Compound	System	Theory	Remark	Result
amorphous ternary oxide containing indium and gallium in a mole ratio of 2 to 1	O atom (of a hydroxyl; neighbours In at 2.19 Å (which has 6 O), In at 2.34 Å (6 O), In at 2.49 Å (6 O); H at 0.979 Å; 0.98 Å from the defect) at interstitial H (charge +1; as a hydroxyl; nearest metals In at 2.5 Å, In at 2.7 Å, In at 2.7 Å, In at 2.8 Å and In at 2.9 Å)	HSE06 on r²SCAN geometries	such values missed their lab check; a learned potential made the glass	NQCC C_Q for ¹⁷O -4.56 MHz; η (EFG) 0.66
non-crystalline In–Ga–Zn oxide with [In]:[Ga]:[Zn] = 4:1:1	O atom (bonded to 3 In and 1 Zn; 3.24 Å from the defect) at interstitial H (charge -1; as a hydroxyl; nearest metals Zn at 2.4 Å, In at 2.7 Å, In at 3.1 Å, Ga at 3.1 Å and Ga at 3.2 Å)	DFT-r2SCAN	such values missed their lab check; a learned potential made the glass; it may ionize in a larger cell; metals trap two of the electrons, and in HSE06 such forms are almost never as stable as charge +1; includes a lasting rearrangement of the glass	NQCC C_Q for ¹⁷O -2.45 MHz; η (EFG) 0.57
amorphous In-Ga-Zn oxide (In:Ga:Zn = 3:1:1)	O atom (bonded to 3 In and 1 Zn at 1.97 to 2.26 Å), defect-free, quenched sample 5	r²SCAN with semicore states	such values missed their lab check; a learned potential made the glass; the sign means little, as η is near 1	NQCC C_Q for ¹⁷O -1.41 MHz
amorphous ternary oxide containing indium and gallium in a mole ratio of 1 to 5	O atom (bonded to 3 Ga; 2.53 Å from the defect) at an O vacancy holding two H (charge 0; as two H on metals; the missing O was bonded to 3 Ga; nearest metals Ga at 2.0 Å, Ga at 2.1 Å, Ga at 2.5 Å, Ga at 3.4 Å and In at 3.5 Å)	HSE06 on r²SCAN geometries	such values missed their lab check; a learned potential made the glass	NQCC C_Q for ¹⁷O 6.38 MHz
amorphous Ga-Zn oxide (Ga:Zn = 1:5)	O atom (bonded to 4 Zn; 3.52 Å from the defect) at interstitial H (charge -1; as H on metal; nearest metals Zn at 1.6 Å, Zn at 1.8 Å, Zn at 3.0 Å, Zn at 3.0 Å and Zn at 3.2 Å)	HSE06 on r²SCAN geometries	such values missed their lab check; a learned potential made the glass; usually not the lowest form at this charge	NQCC C_Q for ¹⁷O 3.12 MHz
amorphous ternary oxide containing indium and zinc in a mole ratio of 1 to 2	O atom (bonded to 1 In and 3 Zn; 2.88 Å from the defect) at interstitial H (charge +1; as a hydroxyl; nearest metals Zn at 2.3 Å, Zn at 2.5 Å, In at 2.7 Å, In at 2.7 Å and In at 2.7 Å)	DFT-r2SCAN	such values missed their lab check; a learned potential made the glass	NQCC C_Q for ¹⁷O 2.42 MHz; η (EFG) 0.66
amorphous InGaZnO4	O atom (bonded to 1 In, 2 Ga and 1 Zn; to 3 In and 1 Ga without the defect; 1.86 Å from the defect) at an O vacancy with one H 3.4 Å away (charge -1; as H on metal; the missing O was bonded to 3 In and 1 Ga; the metals nearest to the vacant site are Ga at 1.5 Å, Zn at 1.9 Å, Ga at 2.2 Å, Zn at 3.2 Å and Ga at 3.3 Å)	HSE06 on r²SCAN geometries	such values missed their lab check; a learned potential made the glass; metals trap two of the electrons, and in HSE06 such forms are almost never as stable as charge +1	NQCC C_Q for ¹⁷O 4.26 MHz
amorphous ternary oxide containing indium and zinc in a mole ratio of 2 to 1	O atom (bonded to 1 In and 2 Zn at 1.91 to 2.04 Å), undefected host, quenched structure no. 5	r²SCAN with semicore states	such values missed their lab check; a learned potential made the glass	NQCC C_Q for ¹⁷O 5.89 MHz
amorphous ternary oxide containing indium and gallium in a mole ratio of 1 to 1	O atom (bonded to 4 In; 3.56 Å from the defect) at an O vacancy holding one H (charge -1; as H on metal; the missing O was bonded to 4 In; nearest metals In at 2.0 Å, In at 2.1 Å, In at 2.3 Å, In at 2.4 Å and In at 3.8 Å)	LAK on r²SCAN geometries	such values missed their lab check; a learned potential made the glass; it may ionize in a larger cell; metals trap two of the electrons, and in HSE06 such forms are almost never as stable as charge +1	NQCC C_Q for ¹⁷O 2.03 MHz
non-crystalline In–Ga–Zn oxide with [In]:[Ga]:[Zn] = 10:1:1	O atom (bonded to 3 In at 2.04 to 2.15 Å), undefected host, quenched structure no. 7	r²SCAN with semicore states	such values missed their lab check; a learned potential made the glass	NQCC C_Q for ¹⁷O 5.50 MHz
amorphous Ga-Zn oxide (Ga:Zn = 1:1)	O atom (bonded to 1 Ga and 2 Zn; 1.68 Å from the defect) at an O vacancy (charge +2; the missing O was bonded to 2 Ga and 1 Zn; nearest metals Zn at 1.5 Å, Ga at 2.1 Å, Ga at 2.9 Å, Zn at 3.1 Å and Ga at 3.3 Å)	HSE06 on r²SCAN geometries	such values missed their lab check; a learned potential made the glass; includes a lasting rearrangement of the glass	NQCC C_Q for ¹⁷O 4.72 MHz
non-crystalline In–Ga–Zn oxide with [In]:[Ga]:[Zn] = 2:3:1	O atom (bonded to 4 In; to 3 In without the defect; 3.41 Å from the defect) at an O vacancy with one H 4.2 Å away (charge -1; as H on metal; the missing O was bonded to 2 In and 2 Ga; the metals nearest to the vacant site are In at 1.6 Å, Zn at 1.8 Å, Ga at 1.9 Å, Ga at 3.1 Å and Ga at 3.6 Å)	LAK on r²SCAN geometries	such values missed their lab check; a learned potential made the glass; it may ionize in a larger cell; metals trap two of the electrons, and in HSE06 such forms are almost never as stable as charge +1	NQCC C_Q for ¹⁷O 2.61 MHz
amorphous Ga-Zn oxide (Ga:Zn = 5:1)	O atom (bonded to 3 Ga; 3.03 Å from the defect) at an O vacancy (charge 0; the missing O was bonded to 3 Ga; nearest metals Ga at 1.5 Å, Ga at 1.6 Å, Ga at 2.2 Å, Ga at 3.1 Å and Zn at 3.5 Å)	HSE06 on r²SCAN geometries	such values missed their lab check; a learned potential made the glass	NQCC C_Q for ¹⁷O 5.15 MHz
amorphous In-Ga oxide (In:Ga = 3:1)	O atom (bonded to 3 In and 1 Ga; to 4 In without the defect; 3.07 Å from the defect) at interstitial H (charge -1; as a hydroxyl; nearest metals In at 2.5 Å, In at 2.5 Å, In at 2.6 Å, In at 2.8 Å and In at 3.2 Å)	HSE06 on r²SCAN geometries	such values missed their lab check; a learned potential made the glass; metals trap two of the electrons, and in HSE06 such forms are almost never as stable as charge +1; includes a lasting rearrangement of the glass	NQCC C_Q for ¹⁷O -3.22 MHz
non-crystalline In–Ga–Zn oxide with [In]:[Ga]:[Zn] = 5:1:6	O atom (bonded to 2 In and 1 Zn; 2.92 Å from the defect) at an O vacancy (charge +2; the missing O was bonded to 2 In and 1 Ga; nearest metals Ga at 1.8 Å, In at 2.4 Å, In at 2.6 Å, Zn at 3.2 Å and In at 3.5 Å)	HSE06 on r²SCAN geometries	such values missed their lab check; a learned potential made the glass	NQCC C_Q for ¹⁷O 4.31 MHz
amorphous ternary oxide containing indium and zinc in a mole ratio of 1 to 1	O atom (bonded to 2 In and 1 Zn; 1.64 Å from the defect) at an O vacancy holding two H (charge +2; as one H on metal and a hydroxyl; the missing O was bonded to 3 In; nearest metals In at 1.9 Å, In at 2.3 Å, In at 2.7 Å, Zn at 3.3 Å and Zn at 3.4 Å)	DFT-r2SCAN	such values missed their lab check; a learned potential made the glass; includes a lasting rearrangement of the glass	NQCC C_Q for ¹⁷O 2.52 MHz; η (EFG) 0.24